First-principles data

According to HSE, a Zn atom (bonded to 4 O at 1.96 to 2.00 Å and 1 Ag at 2.59 Å; bonded to the added Ag; 2.7 Å into the amorphous In3GaZn2O8 from the interface) at interstitial Ag (charge +1; 0.5 Å into the amorphous In3GaZn2O8 from the interface) in a stack of HfO2 on In3GaZn2O8 (both amorphous) (remark: one small model of the interface; includes a wider rearrangement of the stack; atoms move off their sites) has a q_IAO(Zn) in the ground state of 1.51 e.

According to HSE, a Zn atom (bonded to 3 O at 1.86 to 1.91 Å; 0.9 Å into the amorphous InGaZnO4 from the interface) in a stack of simulation model 2 of a non-crystalline SiO2 layer over non-crystalline InGaZnO4 (remark: one small model of the interface) has a q_IAO(Zn) in the ground state of 1.52 e.